Computed values

FeNbI6 in P-1
functional: r2SCAN+U
volume: 35 Å³ per atom

BiPdO2I in Cmcm
functional: r2SCAN+rVV10
net moment: 0.0 μB per atom

LiRuSn4 in I4/mcm, No. 140
functional: rev-vdW-DF2
calculated band gap: 0.0 eV

LaSbTe in Pnma, No. 62
functional: r2SCAN+rVV10
density: 6.84 g/cm³
energy above competing phases: 30 meV/atom
cohesive energy: 4.65 eV/atom